First-principles data

## Hf3SSe5 in R3, biaxially strained by +0.5% in the (0001) plane
SCAN results
effective mass of electrons: 0.52 m_0

## InGaAlP3 in P3m1, biaxially strained by +1% in the (0001) plane
PET-OMat-S (machine-learned potential) results
strain-induced change in total energy: 2.116 meV atom⁻¹
average in-plane stress (tensile positive): 1.475 GPa